At the PBEsol level, Ti$_{2}$Zr$_{2}$MoC$_{5}$ in #160 ((0001) in-plane biaxial strain of -1.5%) shows a volume of 10.8 Å³ per atom. At the PBE+rVV10L level, zinc-blende SnC shows a volume of 16.4 Å³ per atom. At the PET-OMat-S+D3(BJ) (machine-learned potential) level, LuCuSbI in #156 shows a volume of 28.6 Å³ per atom. According to MACE-MPA-0 (machine-learned potential), NaLaTi$_{2}$O$_{6}$ in #65 has a volume of 11.9 Å³ per atom. According to r²SCAN, Li$_{3}$SbTe$_{4}$ in #215 has a volume of 39.4 Å³ per atom. According to GFN1-xTB (tight binding), Ga$_{7}$N$_{2}$P$_{5}$ in #160 ((0001) in-plane biaxial strain of +1%) has a volume of 20.2 Å³ per atom. According to SCAN, L12 Ni$_{3}$Ge has a volume of 10.9 Å³ per atom. According to PET-OMat-S (machine-learned potential), Au$_{3}$Sn$_{2}$Sb$_{2}$ in #8 has a volume of 24.5 Å³ per atom.